Ag₇Nb(SO₄)₆ (R3̄)
functional: r²SCAN shifted to the HSE06 gap
photon energy at which the direct absorption coefficient reaches 1 μm⁻¹: 3.09 eV
calculated absorption edge offset above Eg: 0.05 eV
photon energy at which the direct absorption coefficient reaches 10 μm⁻¹: 3.42 eV
absorption coefficient at 589 nm from direct transitions: 0.00 per μm
ideal solar cell efficiency for a 0.5 μm thick absorber with direct absorption only: 3.5 %

LiBaHoS3 (Cmcm)
functional: r²SCAN shifted to the HSE06 gap
remark: 4f levels left out
photon energy at which the direct absorption coefficient reaches 1 μm⁻¹: 3.25 eV
calculated absorption edge offset above Eg: 0.53 eV
photon energy at which the direct absorption coefficient reaches 10 μm⁻¹: 4.33 eV
absorption coefficient at 589 nm from direct transitions: 0.00 per μm
ideal solar cell efficiency for a 0.5 μm thick absorber with direct absorption only: 2.3 %

iron thiophosphate (FePS₃) (C2/m)
functional: r²SCAN+rVV10 shifted to the HSE06 gap
photon energy at which the direct absorption coefficient reaches 1 μm⁻¹: 2.77 eV
calculated absorption edge offset above Eg: 0.11 eV
photon energy at which the direct absorption coefficient reaches 10 μm⁻¹: 2.81 eV
absorption coefficient at 589 nm from direct transitions: 0.00 per μm
ideal solar cell efficiency for a 0.5 μm thick absorber with direct absorption only: 7.2 %

NaNiHP₂O₇ (P1̄)
functional: r²SCAN+U shifted to the HSE06 gap
photon energy at which the direct absorption coefficient reaches 1 μm⁻¹: 5.92 eV
calculated absorption edge offset above Eg: 0.00 eV
photon energy at which the direct absorption coefficient reaches 10 μm⁻¹: 7.27 eV
absorption coefficient at 589 nm from direct transitions: 0.00 per μm
ideal solar cell efficiency for a 0.5 μm thick absorber with direct absorption only: 0.0 %